DFT results

crystal & space group & system & functional & remark & electron effective mass m* [mₑ] \\
\hline
CdCr2GeO6 & R3 & on the lattice of CdCr2SnO6 & PBEsol & - & 1.35 \\
C₁₂H₁₆CdN₂S₈ & C2/m & - & HSE06+D3(BJ) & - & 1.60 \\
Li₂TlGaSe₄ & Aem2 & - & r²SCAN & - & 0.24 \\
C₃H₅N₉ & P1̄ & +2% biaxial strain in the (001) plane & rVV10 & - & 2.43 \\
gahnite (ZnAl₂O₄) & - & +0.5% uniaxial strain along [110] & HSE06 & - & 0.36 \\
Sr₃As₂ & P3̄m1 & - & r²SCAN & doubtful: it relaxed to a cell whose proportions differ from the given one's by over 8% & 0.65 \\
BiSeI & P2₁/m & -0.5% biaxial strain in the (100) plane & LDA & - & 0.22 \\
RbY₂TlSe₄ & P6̄m2 & - & WC & - & 0.68 \\
Li2SnF6 & R3 & on the lattice of Li2PbF6 & PBEsol & - & 0.86 \\
Al₄As₃Sb & R3m & +2% uniaxial strain along [0001], other dimensions held & HSEsol & - & 0.31 \\
NaBrF₆ & R3̄m & - & TASK & doubtful & 3.97 \\
C₂H₈ClNOGe & P1̄ & at 4.5 GPa & r²SCAN+D3(BJ) & - & 1.22 \\
orthorhombic MgSiN2 & Pna21 & at 2 GPa & r²SCAN & - & 0.37 \\
SnAt₂ & P6₃mc & - & GAM & - & 0.19 \\
GaAlP2 & P3m1 & +2% biaxial strain in the (0001) plane & LDA & - & 0.15 \\
C₇H₅IO₂ & P2₁ & at 1.5 GPa & r²SCAN+rVV10+SOC & doubtful & 3.81 \\
LiCu₇O₄ & C2/m & - & r²SCAN & - & 1.70 \\
Sc5InGaN7 & R3m & - & PBEsol & doubtful: the gap is so narrow that the bands may be inverted & 0.29 \\
TiPdGe & F-43m & - & PBEsol & - & 1.12 \\
Cs₂K₃AuO₂Te & P4̄m2 & - & HSE06 & doubtful & 1.02 \\
Cu2TeBr6 & R-3 & - & r²SCAN+D3(BJ) & - & 0.62 \\
C₁₀H₁₂P₂O₄ & P1̄ & - & rVV10 & - & 1.64 \\
C₁₂H₈AgN₅Se₃ & C2 & - & rVV10 & doubtful & 0.64 \\
KMg3CdP3 & Pmm2 & - & mBEEF & - & 0.44 \\